Computed values

Compound  Case  Theory  Remark  Initial-state O 1s binding-energy shift (relative to its element's mean in the defect-free film) [eV]  Initial-state O 1s binding-energy shift (relative to the same atom without the defect) [eV]
InGaZnO<sub>4</sub> in the amorphous phase  O atom (bonded to 1 In and 2 Ga; 3.97 Å from the defect) at an O vacancy holding one H (charge -1; as H on metal; the missing O was bonded to 3 In and 1 Zn; nearest metals Zn at 1.7 Å, In at 2.0 Å, In at 2.3 Å, In at 2.3 Å and Zn at 3.0 Å)  r2SCAN  not checked against measurements; a learned potential made the glass; it may ionize in a larger cell; metals trap two of the electrons, and in HSE06 such forms are almost never as stable as charge +1; without the cell's charged background, about 0.2 eV higher per unit of positive charge; with the core hole its sign may differ  -0.01  0.06